Calculated properties

We ran LC-ωPBE on Si dangling bond with two Si and one O back bonds near the Si(001)/Al2O3 interface (0.6 Å into the Si from interface 2, the lower (001) face of Si against Al2O3, total charge 0, reaction: Si• + HF → Si-F + H) (remark: one path at one site in one model; the released atom ends up bonded, not free; an end point may not be fully relaxed; not checked against measurements) and found that its final-state energy, E_FS, with the bare neutral dangling bond and HF in the gas phase as the energy zero is -0.74 eV.